DFT results

When Sc3Y3AsSe5 (Cm) is calculated with r2SCAN, the formation energy is -1.91 eV/atom. When V5Se4 (I4/m) is calculated with MACE-MPA-0 (machine-learned potential), the formation energy is -0.62 eV/atom. When Zr6FeCu5 (Immm) is calculated with PET-OMat-S (machine-learned potential), the formation energy is -0.14 eV/atom. We ran AM05 on Ca2BO3F (R-3c) and found that its formation energy is -3.04 eV/atom. We ran PET-OMat-S (machine-learned potential) on MgHg3Se2Te2 (R3m) and found that its formation energy is -0.39 eV/atom. We ran PET-OMat-S (machine-learned potential) on BiIrTi6 (Pm-3) and found that its formation energy is -0.33 eV/atom. When Co3ZrHf2 (P4/mmm) is calculated with PBEsol, the formation energy is -0.38 eV/atom. When RhCo4Ir3 (P4mm) is calculated with PBEsol, the formation energy is 0.05 eV/atom. We ran PBEsol on AlPt2Cr (P4/mmm) and found that its formation energy is -0.56 eV/atom. We ran RPA@r²SCAN on RbAsH4 (C2) (remark: doubtful: it includes the strain energy of another functional's geometry) and found that its formation energy is 0.04 eV/atom. When AlCu2Co2Ir (Imm2) is calculated with PET-OMat-S (machine-learned potential), the formation energy is 0.01 eV/atom. We ran PBEsol on NiZr3Ge2Si2 (Pmm2) and found that its formation energy is -0.58 eV/atom. When Mn4Se3S (P-43m) is calculated with HSE06 (remark: not the ground state; doubtful: it includes the strain energy of another functional's geometry), the formation energy is -1.02 eV/atom. When NbPt3S8 (P-3m1) is calculated with PET-OMat-S (machine-learned potential) (remark: doubtful: it includes the strain energy of another functional's geometry), the formation energy is -0.51 eV/atom. When ZnIn2GeO6 (P-3m1) is calculated with LDA (remark: doubtful: it includes the strain energy of another functional's geometry), the formation energy is -1.55 eV/atom. When Hg2PbS2Se (Cmc2_1) is calculated with PBEsol, the formation energy is -0.22 eV/atom.